[PBEsol] A15 Nb3Pb, gallium atom occupying a lead lattice site (Ga(Pb)), 1 of 8 replaced: DOS within ~0.4 eV of EF = 1.143 states/eV per atom
[PBE+D3] Al2AsBi (R3m), (11-20) surface, 6.3 Å film: calculated energy band gap = 0.00 eV